Computed values

PBE predicts that Cs4SnS4 in P-43m, #215 has an electron effective mass of 0.50 m_e.
r2SCAN predicts that GeWO5 in Pm, #6 has an electron effective mass of 0.70 m_e.
vdW-DF-cx predicts that ordered CdTe0.5Se0.5 in Cm, #8 (uniaxial [010] strain of +1.5%) has an electron effective mass of 0.06 m_e.
PBEsol gives InGaAl2O6 in R3, #146 (uniaxial [11-20] strain of +3%) an electron effective mass of 0.28 m_e.